Computed values

Crystal & Symmetry & Functional & Result \\
\hline
MnNpO4(OH)2 & P-1 & HSE06 & computed band gap 2.10 eV \\
Au3Sc2La & P4/mmm & r2SCAN & wavelength (dip in reflectance) 610 nm; reflectance (dip in reflectance) 46 % \\